Computed values

Task: estimate the harmonic transition-state theory on RPBE//rev-vdW-DF2 result for the reaction SiH3N(CH3)2* → N(CH3)2* + SiH3* on Si-terminated NiSi2(111) precovered with 8.7 Cl per nm² (1.15 nm² cell) (remark: the surface itself rearranges; may be too fast, as any rise to the separated fragments isn't counted).
Answer: log10 of the reaction probability per collision from the gas (300 °C, if the layer doesn't block it) -49.2

Task: estimate the r2SCAN meta-GGA result for an O atom (bonded to 2 In and 2 Zn; 2.60 Å from the defect) at interstitial H (charge -1; as a hydroxyl; nearest metals Zn at 2.4 Å, Zn at 2.4 Å, Zn at 2.5 Å, Zn at 2.8 Å and In at 2.9 Å) in amorphous phase of In-Ga-Zn-O with 1:1:2 cation stoichiometry (remark: such values missed their lab check; a learned potential made the glass; it may ionize in a larger cell; metals trap two of the electrons, and in HSE06 such forms are almost never as stable as charge +1; includes a lasting rearrangement of the glass).
Answer: quadrupole coupling C_Q of ¹⁷O 2.59 MHz and field-gradient asymmetry η 0.17